Calculated properties

When the reaction [C2H3O2]* + Ta(NMe2)5 → NMe2* + [C2H3O2]Ta(NMe2)4 (Ta(NMe2)5 = pentakis(dimethylamido)tantalum) at a full inhibitor layer of acetic acid (bound by AcOH + OH* → C2H3O2* + H2O; 3.4 per nm²), less one molecule per cell, on a-SiO$_2$ with a surface OH coverage of 4.1 per nm² (lateral cell area 1.45 nm², under 10 Pa of gas) is calculated with transition-state theory on r2SCAN+rVV10 (remark: not checked against measurements; an unconfirmed saddle; one patch of a glass that a learned potential made; the separated products may be too high; the slab has a lower form; with estimated vibrations), the log10 of the net rate per site in s⁻¹, ignoring competing reactions (150 °C) is -11.1, the log10 of the net rate per site in s⁻¹, ignoring competing reactions (250 °C) is -9.5 and the log10 of the net rate per site in s⁻¹, ignoring competing reactions (350 °C) is -8.5.